{"formula": "ZnSb2Po2I4", "sg": "P3m1", "xc": "HSE06+D3", "calculated band gap [eV]": 0.81}
{"formula": "Bi1 O6 Sr2 Ta1", "sg": "P21", "xc": "DD-r2SCANH with spin-orbit coupling", "calculated band gap [eV]": 4.81}
{"formula": "H1 Mo1 O5 Tl1 Zn1", "sg": "P31", "xc": "DD-r2SCANH with spin-orbit coupling", "calculated band gap [eV]": 5.20}
{"formula": "Bi2 Ca1 Cu1", "sg": "P4/nmm", "xc": "r2SCAN+rVV10", "calculated band gap [eV]": 0.00}
{"formula": "S6 Ti2 Zr1", "sg": "C2/m", "xc": "hybrid DFT (HSE06)", "calculated band gap [eV]": 0.89}
{"formula": "Ca1 Cl5 Nb1 O1", "sg": "P1", "xc": "hybrid DFT (HSE06)", "calculated band gap [eV]": 3.18}
{"formula": "Ca1 Cd2 O6 Te1", "sg": "P21/c", "xc": "G0W0 with spin-orbit coupling", "calculated band gap [eV]": 3.86}
{"formula": "Be1 O3 Th1", "sg": "P21/m", "xc": "r2SCAN+rVV10", "calculated band gap [eV]": 4.70}
{"formula": "Ag2 Ba1 S4 Ti1", "sg": "I-42m", "xc": "hybrid DFT (HSE06)", "calculated band gap [eV]": 1.37}
{"formula": "As5 Cu1 Ga2 Si2", "sg": "C2", "xc": "an optimally tuned hybrid with spin-orbit coupling", "calculated band gap [eV]": 1.32}
{"formula": "Hg1 Na2 O2", "sg": "I4/mmm", "xc": "G0W0 with spin-orbit coupling", "calculated band gap [eV]": 3.34}
{"formula": "B2 Os2 Y1", "sg": "Fddd", "xc": "DFT (r2SCAN)", "calculated band gap [eV]": 0.00}
{"formula": "Ba2Pd", "sg": "Pnma", "xc": "DFT (r2SCAN)", "calculated band gap [eV]": 0.00}
{"formula": "Cl1 F1 Rb1", "sg": "I4/mmm", "xc": "r2SCAN+rVV10", "calculated band gap [eV]": 3.34}
{"formula": "Al3 C3 La1", "sg": "P63/mmc", "xc": "DFT (r2SCAN)", "calculated band gap [eV]": 0.00}
{"formula": "Au2 Cu1 Ni1", "sg": "P4/mmm", "xc": "DFT (r2SCAN)", "calculated band gap [eV]": 0.00}
{"formula": "ZnNH", "sg": "Pca21", "xc": "hybrid DFT (HSE06)", "calculated band gap [eV]": 1.95}
{"formula": "Cl1 I1 Nb1 S2", "sg": "Cm", "xc": "hybrid DFT (HSE06)", "calculated band gap [eV]": 2.24}
{"formula": "Cl2 Ge2 S1", "sg": "Cmcm", "xc": "hybrid DFT (HSE06)", "calculated band gap [eV]": 1.27}
{"formula": "Cs2 F1 H3 Na2", "sg": "P4/nmm", "xc": "hybrid DFT (HSE06)", "calculated band gap [eV]": 3.82}
{"formula": "Li3BiO4", "sg": "P42/mnm", "xc": "DD-r2SCANH with spin-orbit coupling", "calculated band gap [eV]": 3.49}
{"formula": "Ge2 La1 Li1", "sg": "Pnma", "xc": "DFT (r2SCAN)", "calculated band gap [eV]": 0.00}
{"formula": "Al1 Lu1 Pd1", "sg": "P-62m", "xc": "DFT (r2SCAN)", "calculated band gap [eV]": 0.00}
{"formula": "Br2 Cd1 S1 Sn1", "sg": "Cmcm", "lab value": "Br2 Cd1 S1 Sn1 (orthorhombic): band gap 2.72 eV", "xc": "r2SCAN+rVV10", "calculated band gap [eV]": 2.49}
{"formula": "N2 Sr1 Zr1", "sg": "R-3m", "xc": "DD-r2SCANH with spin-orbit coupling", "calculated band gap [eV]": 1.23}
{"formula": "rhombohedral LaGaO3", "lab value": "LaGaO3 (orthorhombic perovskite, Pnma): band gap 4.4 eV", "xc": "GW (G0W0@r2SCAN)", "calculated band gap [eV]": 5.92}
{"formula": "Lu2 O6 U1", "sg": "Immm", "xc": "hybrid DFT (HSE06)", "calculated band gap [eV]": 2.82}
{"formula": "Ba1 F6 K1 Li1 Zn1", "sg": "F-43m", "xc": "DFT (r2SCAN)", "calculated band gap [eV]": 6.67}
{"formula": "Li2 S3 Si1", "sg": "Cmc21", "xc": "G0W0 with spin-orbit coupling", "calculated band gap [eV]": 5.15}
{"formula": "Al1 H1 Se2", "sg": "Pm", "xc": "hybrid DFT (HSE06)", "calculated band gap [eV]": 3.87}
{"formula": "Al1 Cl6 Sc1", "sg": "R3", "xc": "hybrid DFT (HSE06)", "calculated band gap [eV]": 5.28}
{"formula": "Ge2 Se3 Zn1", "sg": "P3m1", "xc": "hybrid DFT (HSE06)", "calculated band gap [eV]": 1.21}